DFT results

With PBE, we obtain for the (001) orthorhombic TiNiSi surface (14.1 Å slab) a work function φ of 3.9 eV.